monoclinic ZrO2 (space group P2_1/c, No. 14), Ni_Zr, charge -2, spin 1, about C1 symmetry, nucleus: Zr with 7 O at 1.97 to 2.33 Å, 3.8 Å from the atom with the most spin / DFT-HSE06 (remark: hardly checked against measurements for such a metal; the isotropic part is numerically unsure by about 3 MHz; the isotropic part lacks core polarization) / isotropic ⁹¹Zr hyperfine coupling a -4.41 MHz